First-principles data

formula  symmetry  system  functional  remark  result
a-Al2O3 functionalized with OH at 7.2 groups/nm²  -  surface Al atom (bonded to 5 O, and to S of the adsorbate; 2.0 Å below the adsorbate-free surface's top heavy atom) beside intact adsorbed HexSH, coverage 0.45 × 10¹⁴ cm⁻²  r2SCAN ΔSCF on r2SCAN+rVV10 geometries  its lab check passed, but had no case like this; one small patch, and a learned potential made the glass; the surface is metastable, as it has a lower form; its calibration, in a metal, may not carry over  BE(Al 2p3/2) relative to E_vac of the surface prior to adsorption (single-line experimental calibration) 79.75 eV
amorphous In-Zn-O with In:Zn = 5:1  -  O atom (bonded to 4 In; 3.46 Å from the defect) at an O vacancy holding two H (charge +2; as one H on metal and a hydroxyl; the missing O was bonded to 2 In and 1 Zn; nearest metals Zn at 1.8 Å, In at 2.2 Å, In at 2.5 Å, In at 3.4 Å and In at 3.4 Å)  LAK on r2SCAN geometries  such values missed their lab check; a learned potential made the glass  nuclear quadrupole coupling constant C_Q of ¹⁷O -1.54 MHz
clean Ir(111)  -  ordered monolayer of the carboxylic acid C9H18O2 (R-COOH → RCOO* + ½ H2, R = octyl), surface density 3.93 molecules per nm², 1 in each cell  BEEF-vdW on rev-vdW-DF2 geometries  not checked against measurements  Φ_bare 5.71 eV
amorphous Ga-Zn-O with Ga:Zn = 2:1  -  O atom (neighbours Ga at 1.84 Å (which has 4 O), Ga at 1.89 Å (3 O), Zn at 2.05 Å (4 O); 2.44 Å from the defect) at an O vacancy (charge 0; the missing O was bonded to 2 Ga and 1 Zn; nearest metals Ga at 1.4 Å, Ga at 1.7 Å, Zn at 2.1 Å, Ga at 3.5 Å and Ga at 3.8 Å)  LAK with a full core hole on r2SCAN geometries  such values missed their lab check; a learned potential made the glass  chemical shift of the O K absorption edge onset vs. the same atom with the defect absent 0.07 eV; shift in the center of gravity of the O K-edge absorption relative to the same atom without the defect 0.21 eV
gallium arsenide  -  Cu replacing Ga paired with an As-on-Ga antisite defect, ground-state configuration in each charge state  DFT-HSE06  a charge isn't stable at this strain  E_v-referenced +1/0 charge-state transition energy at +2% biaxial strain in the (001) plane, most favourable orientation -0.018 eV
hydroxylated m-ZrO2(-111) (2.3 terminal OH, 2.3 bridging OH, 2.3 H2O per nm²)  -  etch step *Zr + *OH + HF(g) + NH3(g) → *Zr-F + H2O(g) + NH3(g) (HF turning OH into H2O, with NH3 as the proton's relay), simulation cell of 1.33 nm²  r2SCAN+rVV10  the saddle covers only a later part of the step; charges from the smooth valence density  Bader charge on the reacting O in the TS -1.33 e; Bader charge on the reacting F in the TS -0.78 e; Bader charge on the reacting N in the TS -1.32 e
rhodium silicide  Pnma, No. 62  Sc replacing Si, chemical-potential range limited by precipitation of the pure elements or by vacancies forming spontaneously, without other compounds as competing phases  RPBE on r2SCAN geometries  not checked against measurements  heat of solution of bulk scandium at the Rh-rich limit -0.70 eV; heat of solution of bulk scandium at the Si-rich limit 0.88 eV
antipolar orthorhombic (Pbca) ZrO2 with Al on 6.25% of the cation sites and Ta on 6.25% of the cation sites  -  clamped to the polar phase's (001) plane at 0% biaxial strain, in its own lowest orientation, one quasi-random Zr28Al2Ta2O64 cell  DFT (LDA)  not checked against measurements  short lattice constant of the pseudocubic cell 4.948 angstrom; middle pseudocubic lattice parameter 4.977 angstrom; longest pseudocubic lattice parameter 5.208 angstrom
a single Cl adatom on bare GaN(10-10)  -  -  transition-state theory on PBEsol with r2SCAN+rVV10's prefactor  the same calculation in r2SCAN+rVV10 missed its lab check on barriers  Γ_hop per path in the second easiest direction at 25 °C 2.9e-11 s⁻¹; Γ_hop per path in the second easiest direction at 100 °C 1.4e-06 s⁻¹; Γ_hop per path in the second easiest direction at 250 °C 0.30 s⁻¹; Γ_hop per path in the second easiest direction at 400 °C 270 s⁻¹
O vacancy with 2 N in place of 2 O beside it near the interface of Al2O3 on GaN(0001)  -  Al2O3/GaN interface #1 (Ga-polar, (0001)), 0.8 Å on the amorphous Al2O3 side  DFT-HSE06  one site in one model; one charge is only metastable; the glass itself may hold the carrier; the defect moves or rebonds away from this site; includes a wider rearrangement of the stack; its depth differs with its charge; this method missed its lab check  0/-2 CTL relative to the GaN VBM 3.99 eV
rhombohedral perovskite lanthanum aluminate  -  La vacancy, spin state with total moment 1 μB for defect charge -2 and 0 μB for defect charge -3  r2SCAN + one-dimensional multiphonon theory with HSE06 coupling  depends on the cell's size; near or past the s-wave limit, so it only shows fast capture; such values missed their lab check badly, and real capture can be far faster  hole trapping cross-section at 300 K, direct multiphonon mechanism, trap charge -3 before capture 2.6e-14 cm²
monoclinic hafnium oxide  P21/c, No. 14  W replacing Hf paired with Si replacing Hf, charge -1, spin 1/2, about C1 symmetry, nucleus: Hf with 7 O at 2.05 to 2.26 Å, 3.37 Å from the atom with the most spin  r2SCAN on HSE06 geometries  may be spin-contaminated  spin density integrated over the atom's Voronoi cell 0.007 electrons
O interstitial near the amorphous La2O3/amorphous SiO2 interface  -  4.8 Å from interface 2 on the a-SiO2 side, q = 0: 1 O + 1 Si neighbours, q = -2: 2 Si neighbours  DFT-r2SCAN  one site in one model; shallow levels aren't counted; includes a wider rearrangement of the stack; the defect moves or rebonds away from this site; its depth differs with its charge  charge state stable throughout the band gap of amorphous La2O3 -2 e
germanium  -  lattice vacancy paired with a substitutional As dopant, at the measured lattice, charge -2, spin 1/2, about Cs symmetry, nucleus: Ge with 4 Ge at 2.45 to 2.49 Å, 4.32 Å from the atom with the most spin, mean of 2 alike  r2SCAN on HSE06 geometries  probably depends on the cell's size; sensitive to the k-mesh; the isotropic part lacks core polarization  a_iso(⁷³Ge) -9.82 MHz; uniaxial part (A∥ − A_iso)/2 of the Ge-73 hyperfine tensor -2.14 MHz
Si(100)-(2×1), with one H on each dimer atom  -  gain peak (mostly the umbrella of CH3 bonded to C) in the infrared difference spectrum (after less before, reacting groups only, field normal to the surface, 20 cm-1 line width) of the step Si-H* + Hf(NEt2)4 → Si-Hf(NEt2)3* + HNEt2, 1.2 nm² cell  r2SCAN+rVV10  the product may have lower forms  harmonic wavenumber 1379 cm^-1
non-crystalline In–Ga–Zn oxide with [In]:[Ga]:[Zn] = 2:1:2  -  O atom (neighbours Ga at 1.84 Å (which has 4 O), Zn at 2.01 Å (4 O), Zn at 2.07 Å (4 O), In at 2.21 Å (6 O)), no defects, quench #6  LAK ΔSCF on r2SCAN geometries  not checked against measurements; a learned potential made the glass  core-electron binding energy shift ΔCEBE of O 1s from the O mean in the defect-free film 0.54 eV